First-principles data

With PET-OMat-S+D3(BJ) (machine-learned potential), we obtain for ordered In$_{0.5}$Ga$_{0.5}$Se (No. 186) (-1% (0001) biaxial strain) (remark: without LO-TO splitting) a highest optical phonon frequency at Γ of 265 cm⁻¹.
Calculations on CSiO$_{4}$ (No. 216) with revPBE (remark: doubtful) yield a hole effective mass m$_{h}$* harmonically averaged over directions of 1.367 m_0.
With r2SCAN, we obtain for MnFeTiO5 (Cm) a largest local magnetic moment (spin contribution) of 3.735 Bohr magnetons.
With PET-MAD-S 1.6 (machine-learned potential), we obtain for In$_{4}$GaSb$_{3}$N$_{2}$ (No. 44) an enthalpy of formation of -0.02 eV atom⁻¹.
Calculations on Ni with LDA (VWN) yield a total magnetic moment per atom of 0.60 μ_B/atom. Measurements on it find a saturation moment per atom of 0.6 μB (bulk value).
With PBE+D3(BJ), we obtain for Li2N3 (C2/m) an enthalpy of formation of 0.16 eV atom⁻¹.
With MACE-MPA-0 (machine-learned potential), we obtain for ordered Ta$_{0.5}$Nb$_{0.5}$Si$_{2}$ (No. 3) a V/N of 14.6 Å³/atom.
Calculations on ordered Ga$_{0.5}$Al$_{0.5}$As$_{0.5}$Sb$_{0.5}$ (No. 25) with PBEsol yield a K$_{0}$ of 60 GPa.
Calculations on LiIrGa$_{2}$ (No. 225) (+1.5% (001) biaxial strain) with PBEsol yield an electronic density of states near the Fermi level (within about 0.2 eV) of 0.390 states/eV per atom, an average Fermi velocity of 8.055 10⁵ m/s, a strain energy of 1.221 meV/atom and a direction-averaged in-plane stress σ$_{ip}$ (positive for tension) of 1.171 GPa.
With PBEsol, we obtain for RbCu$_{3}$S$_{2}$ (No. 12) (constrained to the KCu$_{3}$S$_{2}$ lattice) a mean nearest-neighbor separation of 2.401 angstrom and a mean distance d$_{avg}$ of the 17 nearest atoms from the Rb site of 3.498 angstrom.
Calculations on AsNbO4 (Cmmm) with r2SCAN yield an enthalpy of formation of -1.95 eV atom⁻¹.
With PBE, we obtain for TiN a K$_{0}$ of 279 GPa. In the lab, it shows a bulk modulus of 288 GPa (rock salt (B1)).
With GFN1-xTB (tight binding), we obtain for NbW$_{2}$MoSe$_{8}$ (No. 25) (-1.5% (010) biaxial strain) an electronic density of states near the Fermi level (within about 0.4 eV) of 0.312 states/eV per atom, a strain energy of 4.475 meV/atom and a direction-averaged in-plane stress σ$_{ip}$ (positive for tension) of -2.634 GPa.
With HSEsol, we obtain for Pb2ScVO6 (Amm2) a calculated lowest direct bandgap of 3.236 eV.
With MACE-MPA-0 (machine-learned potential), we obtain for SrPbTi$_{2}$O$_{6}$ (No. 123) (+0.5% (001) biaxial strain) a V/N of 12.5 Å³/atom.
With MACE-MPA-0 (machine-learned potential), we obtain for TiNi$_{6}$Al (No. 123) an enthalpy of formation of -0.47 eV atom⁻¹.